Simulation summary

When AuSb6Sn3 (space group R-3m) is calculated with GGA-PBEsol, the crystal density is 7.88 g/cm³ and the DOS at the Fermi level is 0.42 per eV per atom. We ran r2SCAN+rVV10 on B2C2O11Ta2 (space group Amm2) and found that its crystal density is 3.23 g/cm³ and its energy of cohesion is 6.77 eV per atom. We ran r²SCAN on gamma-TiAl (space group P4/mmm) and found that its crystal density is 3.87 g/cm³, its signed distance to the hull of all other phases (positive above) is -21 meV atom⁻¹, its energy of cohesion is 4.58 eV per atom and its DOS at the Fermi level is 0.78 per eV per atom. In the lab, TiAl (L1_0, P4/mmm) shows a cohesive energy of 4.51 eV per atom. In the lab, TiAl (γ, P4/mmm) shows a density of 3.83 g/cm³. When PbS2Zn2 (space group P3m1) is calculated with GGA-PBEsol, the crystal density is 5.98 g/cm³ and the DOS at the Fermi level is 0.14 per eV per atom. We ran r2SCAN+rVV10 on HgZnTe2 (space group I-42d) and found that its crystal density is 6.94 g/cm³, its signed distance to the hull of all other phases (positive above) is 3 meV atom⁻¹ and its energy of cohesion is 2.20 eV per atom. We ran rev-vdW-DF2 on Br3Cl6Ga (space group R-3) and found that its crystal density is 3.12 g/cm³ and its signed distance to the hull of all other phases (positive above) is 53 meV atom⁻¹. We ran r2SCAN+rVV10 on BiSbSe2Br2 (space group P3m1) and found that its crystal density is 5.84 g/cm³, its signed distance to the hull of all other phases (positive above) is 28 meV atom⁻¹ and its energy of cohesion is 2.82 eV per atom. We ran r2SCAN+rVV10 on CsNaP2Pt (space group Cmcm) and found that its crystal density is 5.51 g/cm³, its signed distance to the hull of all other phases (positive above) is 34 meV atom⁻¹ and its energy of cohesion is 3.66 eV per atom.